formula, space group, system, functional, remark, result
polar Pca2₁ phase of Hf0.5Zr0.5O2 with 3.12 cat.% Mg and compensating vacancies on 1.56% of O sites, -, "(111) film at -2% biaxial strain, one quasi-random Zr16Hf15MgO63 cell, uniform polarization reversal through the tetragonal structure", r2SCAN+rVV10, not checked against measurements; the tetragonal structure is distorted, "switching barrier 42.3 meV per formula unit; energy of the reversed state relative to the start, with the dopants left in place 13.9 meV per formula unit; spontaneous polarization (half the charge switched along c) 52.5 μC/cm²; spontaneous polarization (normal to the film) 31.4 μC/cm²"
cubic Mo, "Im-3m, No. 229", "H bound to a monovacancy, H next to 5 Mo", DFT (r2SCAN), "rough, from a coarse k-mesh", relaxation volume -5.0 Å³
monoclinic InGaZnO4 (indium gallium zinc oxide), "P2/m, No. 10", "complex of Al substituting for Zn and the O self-interstitial, Ga and Zn ordered in rows, charge -1, C1 symmetry, local vibrational mode: the 3rd highest of 5 found about its light atoms, mostly of atoms other than the defect's O and Al", HSE06 at r2SCAN's lattice, "its lab check passed, but had no case like this; further local modes may be missing", "harmonic wavenumber (84-site cell, one k-point) 803 cm-1"
dissociation of adsorbed SiF3CH3 into adsorbed SiF2CH3 and F on Ru(0001), -, -, RPBE//rev-vdW-DF2, "DFT didn't follow the whole path; the reactant is unbound in this method, so this means little", activation barrier from the adsorbed reactant 0.98 eV